elemental silicon (Si), Zn substitutional neighboring Ni at an interstitial site, charge 0, spin 1, about C3v symmetry, nucleus: Si with 4 Si at 2.36 to 2.37 Å, 2.97 Å from the atom with the most spin, mean of 3 alike by HSE06 (remark: the ground state is unsure; the isotropic part lacks core polarization) -> principal ²⁹Si hyperfine value (smallest in size) -8.96 MHz, principal ²⁹Si hyperfine value (middle in size) -9.97 MHz, principal ²⁹Si hyperfine value (largest in size) -12.5 MHz
amorphous In-Zn mixed oxide with a molar In-to-Zn ratio of 1:5, Zn atom (bonded to 4 O; 3.21 Å from the defect) at an O vacancy (charge 0; the missing O was bonded to 2 In and 2 Zn; nearest metals In at 1.7 Å, Zn at 1.9 Å, Zn at 2.1 Å, In at 2.9 Å and Zn at 3.2 Å) by r²SCAN (remark: such values missed their lab check; a learned potential made the glass; it may ionize in a larger cell) -> quadrupole coupling C_Q of ⁶⁷Zn 16.2 MHz, field-gradient asymmetry η 0.76
reaction Sc(CH3NCH2)(N(CH3)2)* → Sc(N(CH3)2)* + CH3NCH2* on Sc/Si-terminated ScSi(010) (axes c < a < b) by RPBE//rev-vdW-DF2 -> activation barrier from the adsorbed reactant 2.05 eV
0.25 ML O(hcp)/Ru(0001)-(2×2), Cl atom (bonded to W, and to Ru of the surface) of intact adsorbed WOCl4, coverage 0.99 per nm² by PBEsol ΔSCF on r2SCAN+rVV10 geometries (remark: its lab check passed, but had no case like this; at best metastable, as a reacted form is lower) -> core-level Cl 2p3/2 binding energy (from the Fermi level, calibrated to one measured line) 198.21 eV
(0001) slab in vacuum with 6 cation layers cleaved from bulk wurtzite AlN (space group P6_3mc), 2×2 cell, with 1 × (Cl⁻ added on the positive face and H⁺ added on the negative face) per 33 Å² cell, faces named by its polarization as cut by r2SCAN+rVV10 (remark: not checked against measurements; the film left that phase as it relaxed, and what it became depends on the search) -> effective coordination number in cation layer 1 (counted from the polarization's positive face) 3.5, effective coordination number in cation layer 2 (counted from the polarization's positive face) 3.9, effective coordination number in cation layer 3 (counted from the polarization's positive face) 3.9, effective coordination number in cation layer 4 (counted from the polarization's positive face) 4.0, effective coordination number in cation layer 5 (counted from the polarization's positive face) 3.9, effective coordination number in cation layer 6 (counted from the polarization's positive face) 3.7
monoclinic zirconium(IV) oxide (#14), Zr-site Ge neighboring O-site N, charge 0, spin 1/2, on the O site with 3 Zr at a mean 2.09 Å, about C1 symmetry, nucleus: Zr with 6 O at 2.03 to 2.27 Å and 1 N at 2.28 Å, 2.28 Å from the atom with the most spin by PBEsol on HSE06 geometries (remark: this charge is never the stable one; the isotropic part lacks core polarization) -> axial ⁹¹Zr hyperfine coupling b (A∥ = a + 2b) 0.71 MHz
amorphous Ga-Zn mixed oxide with a molar Ga-to-Zn ratio of 1:1, Zn atom (bonded to 3 O and 1 H; to 3 O without the defect; 1.64 Å from the defect) at interstitial H (charge -1; as H on metal; nearest metals Zn at 1.6 Å, Zn at 1.6 Å, Ga at 2.7 Å, Ga at 3.0 Å and Ga at 3.4 Å) by LAK on r2SCAN geometries (remark: such values missed their lab check; a learned potential made the glass; usually not the lowest form at this charge; includes a lasting rearrangement of the glass) -> quadrupole coupling C_Q of ⁶⁷Zn -23.6 MHz
alpha-quartz SiO2 (P3221), N on O's site next to S on O's site, charge 0, spin 1/2, about C1 symmetry, nucleus: N with 2 Si at 1.68 to 1.69 Å, part of the defect and with the most spin by PBEsol on HSE06 geometries -> isotropic ¹⁴N hyperfine coupling a 14.8 MHz, axial ¹⁴N hyperfine coupling b (A∥ = a + 2b) 29.9 MHz, quadrupole coupling eQVzz/h of ¹⁴N 3.98 MHz, net spin on the atom (in its Voronoi cell) 0.635 electrons
anatase-phase TiO2 with 2 Sc substituted for Ti and 1 O atom removed in a cell of 24 formula units, lowest arrangement found, stress-free by HSE06 on r2SCAN+rVV10 geometries (remark: the same calculation in r2SCAN+rVV10 missed its lab check; these methods wrongly put other TiO2 phases below rutile) -> energy relative to the rutile phase -96.1 meV per formula unit
SiH2I2 adsorbed on Ge(100)-(2×1) with one OH and one H per dimer, all OH on the same side of the row, coverage 0.78 per nm², reacted: split into SiO2H3I (with H2O2 from the surface, unbound), H (on Ge) and I (on Ge), 1 Si-H and 1 I-Si bonds opened by ωB97M-V//r2SCAN+rVV10 (remark: not checked against measurements; other products may be lower) -> reactive adsorption energy from the gas (negative if exothermic) -2.92 eV
bare GaAs(110), surface Ga atom (bonded to 3 As, and to F of the adsorbate; 0.2 Å below the adsorbate-free surface's top heavy atom) beside reacted XeF2 (split into Xe (with no bond to the surface), F (on Ga) and F (on As)), coverage 0.74 per nm² by PBEsol ΔSCF on r2SCAN+rVV10 geometries (remark: its lab check passed, but had no case like this; its calibration, in a metal, may not carry over; other products may be lower) -> core-level Ga 2p3/2 binding energy (from the vacuum level of the adsorbate-free surface, calibrated to one measured line) 1121.61 eV
alpha-aluminum(III) oxide, Al-site Zr, neutral, 1 unpaired electron, 1e20 defects/cm³, averaged over directions by HSE06 (partly with r2SCAN force constants) + T-matrix and Boltzmann transport (remark: the same calculation in r2SCAN missed its lab check; leaves out scattering by the defect's spin or reorientation) -> lattice thermal conductivity at 300 K (free paths limited by boundaries to 20 nm) 10.3 W/(m K), lattice thermal conductivity at 300 K (free paths limited by boundaries to 100 nm) 15.4 W/(m K), lattice thermal conductivity at 300 K (free paths limited by boundaries to 1000 nm) 21.8 W/(m K)
cubic carbon (C) (#227), Ag substitutional, net spin 1 μB at charge +2 and 2 μB at charge +1 by r2SCAN + one-dimensional multiphonon theory with HSE06 coupling (remark: the spin is unsure; the carrier changes its orbital on the way; from an extrapolated curve; such values missed their lab check badly, and real capture can be far faster) -> direct multiphonon capture cross-section at 300 K (hole capture at charge +1) 1.6e-18 cm²
clean Ti(0001) single-crystal surface, ordered monolayer of the amine C12H27N (R-NH2 → RNH2*, R = dodecyl), 3.85 molecules per nm², 2 per cell by r2SCAN+rVV10 on rev-vdW-DF2 geometries (remark: this kind of calculation missed its lab check; r2SCAN+rVV10's magnetism here may be an artefact; such changes were mostly too negative; without spin, though the layer may be magnetic) -> change in work function on coating -2.62 eV
the aqueous cleavage of the Nb-O bond of NbO(OH)2-ONbO(OH)2 (a cluster model of Nb2O5) by HF, 3 further explicit waters, etchant at 1 mol/L, a path on which the metal first binds the new group by PBE0-D3(BJ)/SMD//B3LYP-D4 (remark: this method missed its lab check; includes the metal's uptake of water; the metal may hold too few waters; forms with a further bridge, which can be much lower, were left out) -> Gibbs energy of the reactant complex relative to the separated reactants (25 °C) -10.2 kJ/mol, Gibbs energy of the first transition state relative to the separated reactants (Nb-F forms and H transfer, 25 °C) 0.2 kJ/mol, Gibbs energy of the intermediate relative to the separated reactants (with the bond whole and a new group other than water on the metal, 25 °C) -37.1 kJ/mol, Gibbs energy of the second transition state relative to the separated reactants (Nb-O breaks, 25 °C) -8.5 kJ/mol, Gibbs energy of the product complex relative to the separated reactants (25 °C) -19.7 kJ/mol
cubic yttrium sesquioxide, Y-site Al neighboring Y-site Ge, charge 0, spin 1/2, on the Y site with 6 O at a mean 2.28 Å and the Y site with 6 O at a mean 2.28 Å, about C1 symmetry, nucleus: O with 1 Ge at 1.89 Å and 3 Y at 2.37 to 2.47 Å, 1.89 Å from the atom with the most spin by r2SCAN on HSE06 geometries (remark: this charge is never the stable one) -> quadrupole coupling eQVzz/h of ¹⁷O -4.89 MHz, net spin on the atom (in its Voronoi cell) 0.103 electrons